crystal; system; functional; remark; specific resistance added to the clean boundary's [fΩ m²]; specific resistance [fΩ m²]; mean electron reflection probability [%]; Landauer conductance per area [×10¹⁵ S/m²]
Ag-decorated bcc Mo Σ11(332)[1-10] symmetric tilt GB; substituted for Mo, areal solute concentration 4.3 atoms/nm²; PBEsol + Landauer transport; "the same calculation in r2SCAN missed its lab check on pure metals' clean boundaries; may not be converged"; 0.255; 1.14; 58.7; 0.5148
F at the Σ3 (112) symmetric tilt boundary with a [1-10] tilt axis in fcc iridium; substituted for Ir, areal solute concentration 1.38 atoms/nm²; PBEsol + Landauer transport; "the same calculation in r2SCAN missed its lab check on pure metals' clean boundaries; may not be converged"; 0.063; 0.626; 55.7; 0.8906